Calculated properties

Sr2Ru4Ge2AsP [Amm2]
functional: r²SCAN
mean atomic volume: 18.9 Å3/atom

Sc2IrAg [P4/mmm]
functional: OFR2
mean atomic volume: 17.9 Å3/atom

Sc2Se3 [R-3]
functional: r²SCAN
calculated direct band gap: 1.502 eV
experimental value: Sc2Se3 (Fddd): band gap = 2.13 eV

BeCd3Te2Se2 [Cmm2]
functional: BEEF-vdW
bulk modulus B0: 42 GPa